According to r2SCAN+rVV10, Bi2Sb (P-3m1, no. 164) has a spin polarisation of the current, negative for the minority spin of 0.00 %, a root-mean-square Fermi velocity of 16.71 10⁵ m/s, a lowest plasma frequency of any direction of 10.67 eV, a resistivity times mean free path of 7.4 10⁻¹⁶ Ω m², a resistivity times mean free path, along the best axis of 7.3 10⁻¹⁶ Ω m² and a resistivity times mean free path, along the worst axis of 7.4 10⁻¹⁶ Ω m².

At the Boltzmann transport at a constant relaxation time (r2SCAN's bands fitted to HSE06's, without spin-orbit coupling) level, OsTe2 (osmium ditelluride) (Pa-3, no. 205) (temperature: 600, bands: hse06, doping: 21) shows a peak power factor with holes at 600 K for 10 fs of 55.6 μW/(cm K²), a peak power factor with holes at 600 K for 10 fs along the best axis of 55.6 μW/(cm K²) and a ratio of the best axis's peak power factor with holes at 600 K to the worst axis's at that doping of 1.0.

At the HSE06 level, rhombohedral Ca3SiO5 (R3m) shows a computed least direct gap of 4.82 eV.

At the r2SCAN level, Co3SnGe2 (P6/mmm) shows a formation energy of -0.06 eV per atom.

According to r2SCAN, static, by perturbation theory, TaNbO2I4 (P1, no. 1) has a powder-averaged static d of 14.43 pm/V and a largest static d for like polarisations of 24.41 pm/V.

At the r2SCAN+rVV10 level, Mg3Te2I2 (Pmn21, no. 31) shows a lowest optical vibration at Γ of 36 cm⁻¹, a highest vibration at Γ, with the longitudinal shift of 331 cm⁻¹ and a mean frequency of the polar vibrations of 143 cm⁻¹.

At the r2SCAN level, Pd3RuO8 (R-3m, no. 166) shows a formation energy of -0.54 eV per atom.

According to r2SCAN, from the optical spectrum, Ge4Mo3N9 (R3m, no. 160) has a plasma energy of the free electrons of 2.24 eV.

At the r2SCAN level, TaSbO4 (Pna21) shows a formation energy of -2.42 eV per atom.

According to a photodiode's simulation (drift-diffusion, with HSE06's gap and AMSET on r2SCAN's bands), CaHfS3 (calcium hafnium sulfide) (Pnma, no. 62) (wavelength: 355, thickness: 2000, diameter: 80, bias: 5, gap: HSE06, bands: semilocal) has a photodiode bandwidth of 2.10 GHz, a quantum efficiency at 355 nm of 100 %, a bandwidth-efficiency product of 2.10 GHz and a saturation current density of 355.6 A/cm².

According to rev-vdW-DF2, (NO)(SO3F) (P1, no. 1) has a magnetic moment of 0.00 μB per atom.

At the r2SCAN level, Sc4SiB4S(11-21) surface (P-6m2, no. 187) shows a surface energy of 1.64 J/m².

At the r2SCAN level, TaPt2 (Cmcm) shows a formation energy of -0.82 eV per atom.

At the r2SCAN level, Mn2PdAl2B2 (Cmmm, no. 65) shows a formation energy of -0.54 eV per atom.

At the strained cells' stresses (r2SCAN) level, NaCu7Ti2Se8 (P-4m2) (temperature: 300, bands: hse06, carriers: electrons, doping: 19) shows a longitudinal modulus, as AMSET was given it of 86 GPa.

At the r2SCAN level, LiBO2 (lithium metaborate) (P-4m2, no. 115) shows a density of 2.94 g/cm³ and a cohesive energy of 5.76 eV/atom. Measurements on LiBO2 (phase not stated) find a density of 2.18 g/cm³ (298 K, monoclinic).

At the HSE06 level, Y2(CN2)3 (yttrium cyanamide) (C2/m, no. 12) shows a lattice thermal conductivity along a at 300 K by the Boltzmann equation in HSE06 of 6.29 W/(m K), a lattice thermal conductivity along b at 300 K by the Boltzmann equation in HSE06 of 7.15 W/(m K), a lattice thermal conductivity along c at 300 K by the Boltzmann equation in HSE06 of 12.25 W/(m K), a free path beyond which half of the heat is carried at 300 K by the Boltzmann equation in HSE06 of 32.4 nm, a mean lattice thermal conductivity with one isotope of each element at 300 K by the Boltzmann equation in HSE06 of 8.63 W/(m K) and a share of the heat-carrying phonons' scattering that is by four-phonon collisions at 300 K by the Boltzmann equation in HSE06 of 11.1 %.

At the HSE06+D3 level, SnGeSeS (R3m) shows a computed band gap of 0.48 eV.

According to r2SCAN, Cs2Sn2Te3 (I213, no. 199) has a density of 3.70 g/cm³, an energy above competing phases of 99 meV/atom and a cohesive energy of 2.78 eV/atom.

According to r2SCAN, LiMg2AuAs2(111) surface (I-42d, no. 122) has a surface energy of 0.56 J/m².

At the r2SCANh level, MgZnIn4Ge2N8 (Pm, no. 6) shows a volume of 13.4 Å³ per atom.

According to r2SCAN+rVV10, Sr3LaBi3 (Cc, no. 9) has a magnetic moment of 0.00 μB per atom.

According to r2SCAN+rVV10, Ba2ZnBi2 (Ibam) has a magnetic moment of 0.00 μB per atom.

According to r2SCAN+rVV10, NaAlTe2 (I-42d, no. 122) has a formation energy of -0.81 eV per atom.